Q: What does r²SCAN give for a neutral Al monovacancy (VAl) (next to 6 Al, 1 Pt and 7 Rh) in Rh5PtAl6 in Cmmm (36-atom cell)?
A: The mean density of states in a window of roughly ±0.4 eV centred on E_F is 0.267 states/eV per atom.

Q: What does r2SCAN+rVV10 give for the (100) surface of Al2PAs in Pmn21 (9.8 Å film) (remark: doubtful: it includes the strain energy of another functional's geometry)?
A: The E_surf is 0.97 J m-2.

Q: What does sX-LDA give for the (11-20) surface of Li2BaCaP2 in P-3m1 (6.6 Å film)?
A: The computed minimum direct energy gap is 1.008 eV.

Task: estimate the PBEsol result for the (110) surface of Ti2CrCo in P4/mmm (10.4 Å film).
Answer: E_surf 2.53 J m-2

Q: What does PBEsol give for an Al-on-Hg substitution (AlHg) (site 5 of 5) in CdHg5STe5 in Cm (1 in 15)?
A: The computed energy separation between the highest filled and lowest empty states is 0.000 eV.

Q: What does SCAN+rVV10 give for CdHg2C3N6 in C2/m?
A: The electron band mass is 0.64 m0.

Q: What does vdW-DF2 give for a film with its surfaces parallel to the (110) planes of CoPt2Cu (about 8 Å thick)?
A: The WF is 5.48 eV.

Q: What does vdW-DF-cx give for NiAs-type TiSe?
A: The mean density of states in a window of roughly ±0.4 eV centred on E_F is 0.706 states/eV per atom.

Q: What does r2SCAN+D3(BJ)+SOC give for a neutral interstitial C atom (C_i) in Ba8SrPt4 in P-1 (26-atom cell, from the pure elements) (remark: doubtful: it includes the strain energy of another functional's geometry)?
A: The formation energy is 1.99 eV.

Q: What does DD-r2SCANH give for Ba2SO in P-4m2?
A: The computed electronic band gap is 4.15 eV.

Q: What does PBEsol+DMFT give for a neutral interstitial F atom (F_i) in LuCu2O4 in I41/a (28-atom cell)?
A: The maximum long-time d-shell magnetic moment in the paramagnetic phase is 0.382 μB and the max. d-shell μ_inst is 0.867 μB.

Q: What does r²SCAN give for the (110) surface of WNi2Cu in P4/mmm (7.5 Å film)?
A: The average nearest-neighbor distance is 2.469 Å, the film thickness t from the outermost nuclear positions is 5.570 Å and the minimum nearest-neighbour distance is 2.434 Å.

Q: What does PBEsol give for Pd7Al3 in C2/m?
A: The elastic Debye temperature θ_D is 356.3 K.

Task: estimate the AM05 result for a C-on-B substitution (CB) in Zr2B in R-3m (1 in 8) (remark: doubtful: it includes the strain energy of another functional's geometry).
Answer: substitution energy E_sub 1.37 eV

Q: What does HSEsol give for Mg substituting for Pd in B2 PdCu in Pm-3m (12.5% Mg)?
A: The mean density of states in a window of roughly ±0.4 eV centred on E_F is 0.179 states/eV per atom.

Q: What does PBEsol give for a neutral Li interstitial in LuF3 in Pm-3m (32-atom cell, Lu-rich)?
A: The formation energy is 0.89 eV.